formula  symmetry  system  functional  remark  result
low-pressure Mg3BN3  -  Se_N (5-fold site), 1 in 24  r²SCAN  doubtful  substitution energy 1.8 eV
NbW4Mo  P3m1  (11-20) surface, 4.5 Å film  HSE06  -  calculated band gap 0.0 eV
Mg5Ag5Zn2  C2/m  -  HSE06  -  density of states within about 0.4 eV of the Fermi level 0.253 states/eV per atom
WTi2VC4(11-20) surface  R3m  6.0 Å film  SOGGA  -  work function 4.1 eV
KHSe3  P-1  -  BEEF-vdW  doubtful: it includes the strain energy of another functional's geometry  formation energy -0.3 eV per atom
CdIrAlSn  Cmc2_1  -  PET-MAD-S 1.6 (machine-learned potential)  -  shear modulus (Hill average) 39.21 GPa; Young's modulus (Hill average) 104.4 GPa; highest zone-centre vibration of the computed cell 263.5 cm⁻¹; energy of mixing from CdIrSn2 and CdIrAl2 in the Cmcm structure -0.135 meV/atom; Poisson's ratio (Hill average) 0.332; longitudinal speed of sound in a polycrystal 3.956 km/s
Ba2SnGe  Amm2  -  LDA  -  density of states within about 0.2 eV of the Fermi level 0.395 states/eV per atom; mean Fermi velocity 3.130 10⁵ m/s; shear modulus (Hill average) 17.95 GPa; Young's modulus (Hill average) 46.35 GPa; Poisson's ratio (Hill average) 0.291; longitudinal speed of sound in a polycrystal 3.267 km/s
ordered Ga2Si0.5Ge0.5Se  I-4  -  r²SCAN  -  formation energy -0.3 eV per atom
Zr5Ge3  Fmmm  H_i⁰, 32-atom cell  HSE06  -  density of states within about 0.4 eV of the Fermi level 0.659 states/eV per atom
Rb2NaMnF6  I4/mmm  (100) surface, 8.8 Å film  r²SCAN+rVV10  -  net magnetic moment 0.4 μB per atom
FeCo3Ni4  R3m  -  PBEsol  without LO-TO splitting  highest zone-center phonon frequency 303 cm⁻¹
Ni3Sn-type Ti3In  -  Cd_In, 1 in 6  optB88-vdW  doubtful: it includes the strain energy of another functional's geometry  substitution energy 0.7 eV
Mn2Ni4Zn3(001) surface  C2/m  22.1 Å film  AM05  -  work function 3.8 eV
MgZrCu4  F-43m  -  GAM  -  density of states within about 0.4 eV of the Fermi level 0.488 states/eV per atom
Ba6SSe3Te2  C2/m  Ba_i⁰, 36-atom cell  r²SCAN+D3(BJ)  -  calculated widest gap near the Fermi level 2.020 eV; calculated gap between filled and empty levels 0.000 eV
Ca2YZn3(110) surface  P4/mmm  5.0 Å film  r²SCAN  -  work function 3.1 eV